amorphous Se0.69Ge0.26Si0.05 was studied in r2SCAN with HSE06's shift (remark: a learned potential made the glass; this method failed a lab check: Tauc gap, between like materials), where its calculated Tauc gap equals 1.587 eV.
amorphous Si0.54Mg0.26Ti0.2O1.74 was studied in r2SCAN with HSE06's shift (remark: a learned potential made the glass), where its calculated Tauc gap equals 4.705 eV and its refractive index at 633 nm equals 1.701.
amorphous Al0.4Ta0.35Hf0.25O1.98 was studied in r2SCAN with HSE06's shift (remark: a learned potential made the glass), where its calculated Tauc gap equals 5.021 eV and its refractive index at 633 nm equals 1.962.
amorphous aluminum silicon scandium oxynitride (Al0.74Si0.21Sc0.05O1.29N0.21) was studied in r2SCAN with HSE06's shift (remark: a learned potential made the glass), where its calculated Tauc gap equals 5.634 eV and its refractive index at 633 nm equals 1.731.